DFT results

1. SrPd2In in R-3m: HSE (remark: without LO-TO splitting) highest zone-center phonon 179 cm⁻¹